According to r2SCAN on HSE06 geometries, Cu at an interstitial site neighboring an Al-on-Si substitution in alpha-quartz silica in P3<sub>2</sub>21 (charge +1, spin 1/2, about C1 symmetry, nucleus: O with 2 Si at 1.63 to 1.64 Å, 2.62 Å from the atom with the most spin) has a ¹⁷O quadrupolar coupling constant C<sub>Q</sub> of -4.67 MHz and a site spin magnetisation (Voronoi-cell integration) of 0.018 electrons.

According to r2SCAN on HSE06 geometries, N at an interstitial site neighboring H at an interstitial site in monoclinic hafnium oxide (charge -1, spin 1/2, about C1 symmetry, nucleus: O with 4 Hf at 2.10 to 2.28 Å and 1 H at 2.20 Å, 2.58 Å from the atom with the most spin) (remark: this charge is never the stable one) has a ¹⁷O quadrupolar coupling constant C<sub>Q</sub> of -1.06 MHz and a site spin magnetisation (Voronoi-cell integration) of 0.018 electrons.